Bi2Sb2S3Te3, Ti substituting for Sb (6-fold site) in a sheet, 1 in 4 by GGA-PBE (remark: doubtful) → total magnetization of the cell 1 μ_B